{"compound": "gas-phase reaction BCl(OH)2 → B(OH)2 + Cl", "method": "PBE0-D3(BJ)", "remark": "not checked against measurements", "bond dissociation enthalpy at 298 K [kJ mol⁻¹]": 502.3, "ΔS of reaction at T = 298 K and p = 1 bar [J/(mol K)]": 137}
{"compound": "gas-phase reaction VCl3(NiPr2) → VCl3 + NiPr2", "method": "CCSD(T)//PBE0-D3(BJ)", "remark": "not checked against measurements; the program warned about an electronic state", "bond dissociation enthalpy at 298 K [kJ mol⁻¹]": 318.7}
{"compound": "gas-phase reaction PMe2(iBu) → PMe2 + iBu", "method": "r2SCAN-D4//PBE0-D3(BJ)", "bond dissociation enthalpy at 298 K [kJ mol⁻¹]": 269.8}
{"compound": "gas-phase reaction LaCl3(C2H4) → LaCl3 + C2H4", "method": "ωB97M(2)//PBE0-D3(BJ)", "remark": "not checked against measurements", "bond dissociation enthalpy at 298 K [kJ mol⁻¹]": 63.5}
{"compound": "the gas-phase reaction Ti(NMe2)(OMe)3 → Ti(OMe)3 + NMe2", "method": "CCSD(T)//PBE0-D3(BJ)", "remark": "not checked against measurements", "bond dissociation enthalpy at 298 K [kJ mol⁻¹]": 303.4}
{"compound": "gas-phase reaction InBr3(NHMe2) → InBr3 + HNMe2", "method": "PBE0-D3(BJ)", "remark": "this method missed its lab check", "bond dissociation enthalpy at 298 K [kJ mol⁻¹]": 133.5, "ΔS of reaction at T = 298 K and p = 1 bar [J/(mol K)]": 162}
{"compound": "gas-phase reaction MoO3 → MoO2 + O", "method": "PBE0-D3(BJ)", "remark": "not checked against measurements", "bond dissociation enthalpy at 298 K [kJ mol⁻¹]": 557.2, "ΔS of reaction at T = 298 K and p = 1 bar [J/(mol K)]": 153}
{"compound": "gas-phase reaction Ge(SiMe3)4 → Ge(SiMe3)3 + SiMe3", "method": "PBE0-D3(BJ)", "bond dissociation enthalpy at 298 K [kJ mol⁻¹]": 304.6, "ΔS of reaction at T = 298 K and p = 1 bar [J/(mol K)]": 227}